δ-AuSn (P63/mmc): calculated and measured properties

Band gap. Calculations give 0.00 eV with MS2, 0.00 eV with PBE, 0.00 eV with optB88-vdW, 0.00 eV with OFR2, 0.00 eV with r²SCAN+SOC, 0.00 eV with PBEsol, 0.00 eV with LDA, 0.00 eV with r2SCAN, 0.00 eV with HSE06, 0.00 eV with r²SCAN-L, 0.00 eV with vdW-DF2, 0.00 eV with BLYP, 0.00 eV with HISS and 0.00 eV with GAM. Measurements give 0 eV (B8_1, a metal, no gap).